Simulation summary

r2SCAN+rVV10 run on Br-terminated Si(100)-(2×1) (one Br per dimer atom), etch step (*Si)2(*SiBr)SiBr + MeOH(g) → (*Si)2(*SiBr)Si(OCH3) + HBr(g) (MeOH replacing Br), 1.18 nm² cell finished: outward dipole difference per cell, μ_final − μ_initial, between the surfaces after and before the step, with any gaseous product desorbed = 0.15 e Å